With r2SCAN meta-GGA, we obtain for Ga7AuGd8O24 (P-1, #2) an average volume per atom of 11.6 Å³ per atom.